{"formula": "cubic Al2Pt", "sg": "No. 225", "case": "fluorite structure, strained along the (100) plane normal with transverse dimensions clamped", "xc": "DFT-PBEsol", "remark": "not checked against measurements; in r2SCAN an instability sets in before the peak", "ideal strength with lateral strains fixed at zero (first peak in true stress) [GPa]": 31.4, "engineering strain corresponding to the ideal tensile strength [%]": 45}